DFT results

When trigonal Sb2Te (0001)/orthorhombic MoO3 (100) is calculated with r2SCAN+rVV10 with HSE06 band edges (remark: this method failed a lab check: a barrier's change between two metals on one substrate), the electron barrier is 0.29 eV and the hole barrier is 2.91 eV.
We ran r2SCAN with HSE06 band edges on Ni3Si on Si(110), with segregated P (remark: this method failed its lab check) and found that its electron barrier is 0.32 eV and its hole barrier is 0.80 eV.
When C2/m CuAl(10-1) on P63mc AlN(10-10) is calculated with r2SCAN+rVV10 with HSE06 band edges (remark: this method failed a lab check: a barrier's change between two metals on one substrate), the electron barrier is 2.80 eV and the hole barrier is 2.85 eV.
We ran r2SCAN with HSE06 band edges on MgEr on ZnO(0001) (remark: this method failed its lab check; 4f levels left out) and found that its electron barrier is 0.29 eV and its hole barrier is 2.21 eV.